DFT results

Task: estimate the r2SCAN result for ordered Ta0.5Nb0.5Bi (Pmm2, No. 25) (+2% (010) biaxial strain).
Answer: lowest optical phonon at the zone centre (negative if imaginary) 36.76 cm⁻¹

Q: What does PBEsol give for ordered InP0.6Sb0.4 (R3m, No. 160)?
A: The bulk modulus is 54 GPa.

Task: estimate the r2SCAN+rVV10+SOC result for Na2SrGeBr6 (R3, No. 146).
Answer: mean electron effective mass 1.38 m_e

Q: What does PBEsol+SOC give for FeMn2Pt (P4/mmm, No. 123) (remark: doubtful)?
A: The net magnetic moment is 0.45 μB/atom.